We ran DD-PBE0 on HSE06 geometries on a vacancy–H defect pair (V_In–H_i) in c-In2O3 (charge -1, spin 1/2, on the In site with 6 O at a mean 2.19 Å, about C1 symmetry, nucleus: In with 6 O at 2.13 to 2.25 Å, 2.25 Å from the atom with the most spin) (remark: this charge is never the stable one) and found that its e²Qq/h of ¹¹⁵In is 166 MHz and its spin-up minus spin-down electron count in the atom's Voronoi cell is -0.006 electrons.